Calculations on interstitial Cu in TiAlN2 (space group I41/amd) (an ordered alloy) with PBEsol on r²SCAN geometries (remark: not checked against measurements) yield a dissolution energy of Cu, referenced to bulk Cu of 7.56 eV.
With r²SCAN+rVV10 on rescaled r²SCAN geometries, we obtain for H bound to the Al vacancy in hexagonal AlNTi2 (space group P63/mmc, hexagonal) (hydrogen absorbed from gaseous H2 at a site bordered by 3 Ti, counting the cost of creating the vacancy by moving one Al to its elemental phase) (remark: not checked against measurements) a solution energy without ZPE correction of 2.18 eV and a ZPE-corrected solution energy (ZPE from r2SCAN) of 2.25 eV.
With r²SCAN+rVV10 on rescaled r²SCAN geometries, we obtain for O bound to the Ti vacancy in tetragonal TiAl (titanium aluminide) (space group P4/mmm, tetragonal) (2 Al and 3 Ti around the O atom, energy to form the vacancy counted, O2 gas as the O source, removed Ti placed in a pure Ti reservoir) (remark: not checked against measurements; run without spin, though r2SCAN would give the crystal moments) a solution energy without ZPE correction of -2.14 eV and a ZPE-corrected solution energy (ZPE from r2SCAN) of -2.12 eV.
Calculations on one Cl2 molecule in a-SiCN:H (21 at.% H, Si46N32C26H28) (guest in the most stable position of one cell, its centre 1.57 Å from the nearest atom of the empty glass, nearest guest–host pair Cl–N at 2.03 Å) with r²SCAN+rVV10 (remark: not checked against measurements; the glass is a bond-switching model; for the intact gas, which may also react with the glass; the gas is partly an ion, which semilocal DFT favours) yield a dissolution energy (referenced to the free gas, negative if favorable) of 1.54 eV and a ZPE correction to E_sol of 0.05 eV.
Calculations on interstitial H in AuAl2 (space group Fm-3m) (most stable site, H taken from H2 gas) with PBEsol on rescaled r²SCAN geometries (remark: not checked against measurements) yield a solution energy without ZPE correction of 0.93 eV and a ZPE-corrected solution energy (ZPE from r2SCAN) of 0.98 eV.
With r²SCAN+rVV10, we obtain for one Ne atom in SiCO glass without hydrogen (carbon content 9 at.%, represented by Si42C10O64) (guest in the most stable position of one cell, its centre 2.92 Å from the nearest atom of the empty glass, nearest guest–host pair Ne–O at 2.93 Å) (remark: not checked against measurements; the glass is a bond-switching model) a dissolution energy (referenced to the free gas, negative if favorable) of -0.16 eV and a ZPE correction to E_sol of 0.01 eV.
With r²SCAN on r²SCAN+rVV10 geometries, we obtain for one Kr atom in a-SiBCN containing 8 at.% H (Si28B24N54C8H10 cell) (guest in the most stable position of one cell, its centre 2.99 Å from the nearest atom of the empty glass, nearest guest–host pair Kr–H at 2.99 Å) (remark: not checked against measurements; the glass is a bond-switching model) a dissolution energy (referenced to the free gas, negative if favorable) of 0.00 eV.
With r²SCAN+rVV10 on rescaled r²SCAN geometries, we obtain for H trapped at a vacancy of N in TaN (space group P-6m2) (H next to 6 Ta and 2 N, including the vacancy's formation, H taken from H2 gas, removed N referred to the pure element) (remark: not checked against measurements) a solution energy without ZPE correction of 5.74 eV and a ZPE-corrected solution energy (ZPE from r2SCAN) of 5.71 eV.
With rev-vdW-DF2 on r²SCAN+rVV10 geometries, we obtain for one NH3 molecule in Si4O5N2 in the amorphous state (guest in the most stable position of one cell, its centre 2.4 Å from the nearest atom of the empty glass, nearest guest–host pair N–Si at 2.04 Å) (remark: not checked against measurements; a learned potential made the glass) a dissolution energy (referenced to the free gas, negative if favorable) of -0.74 eV.
With r²SCAN, we obtain for Ag on Nb's site in Nb2N (space group P-31m) (rich limits set by the pure elements or spontaneous vacancies, ignoring other compounds) (remark: not checked against measurements) a solution energy of Ag under Nb-rich conditions, relative to bulk Ag of 3.29 eV and a solution energy of Ag under N-rich conditions, relative to bulk Ag of 1.71 eV.
Calculations on one Cl2 molecule in P-doped silica glass (PSG, atomic P/Si = 1/8, Si32P4O74 supercell) (guest in the most stable position of one cell, its centre 3.07 Å from the nearest atom of the empty glass, nearest guest–host pair Cl–O at 3.00 Å) with rev-vdW-DF2 on r²SCAN+rVV10 geometries (remark: not checked against measurements; the glass is a bond-switching model) yield a dissolution energy (referenced to the free gas, negative if favorable) of -0.56 eV.
With rev-vdW-DF2 on r²SCAN+rVV10 geometries, we obtain for one H2O molecule in amorphous Al3O3N (at one cell's lowest site, centred 2 Å from the nearest atom of the undisturbed glass, closest contact H to O 1.42 Å) (remark: not checked against measurements; a learned potential made the glass; bonds of the glass change; for the intact gas, which may also react with the glass) a dissolution energy (referenced to the free gas, negative if favorable) of -0.27 eV.
With r²SCAN+rVV10 on rescaled r²SCAN geometries, we obtain for He at a vacancy trap site in cubic W (tungsten) (space group Im-3m, cubic) (14 W neighboring He, counting the cost of forming the vacancy, relative to gas-phase He) (remark: not checked against measurements) a solution energy without ZPE correction of 5.32 eV and a ZPE-corrected solution energy (ZPE from r2SCAN) of 5.41 eV.
Calculations on one Ne atom in amorphous SiC:H dielectric whose H atomic fraction is 42% (represented by Si40C44H60) (guest in the most stable position of one cell, its centre 2.33 Å from the nearest atom of the empty glass, nearest guest–host pair Ne–H at 2.38 Å) with r²SCAN on r²SCAN+rVV10 geometries (remark: not checked against measurements; the glass is a bond-switching model) yield a dissolution energy (referenced to the free gas, negative if favorable) of 0.00 eV.
Calculations on Pt on Ti's site in Ti5Si3 (space group P63/mcm) (the lowest of the inequivalent sites, rich limits set by the pure elements or spontaneous vacancies, ignoring other compounds) with r²SCAN (remark: not checked against measurements; a lower electronic state may exist) yield a solution energy of Pt under Ti-rich conditions, relative to bulk Pt of 0.42 eV and a solution energy of Pt under Si-rich conditions, relative to bulk Pt of -0.89 eV.
Calculations on an Nb atom dissolved interstitially in amorphous WN (relaxed from the largest voids, site-averaged) with PBEsol on r²SCAN geometries (remark: not checked against measurements; a learned potential made the glass) yield a dissolution energy relative to bulk Nb of -1.33 eV.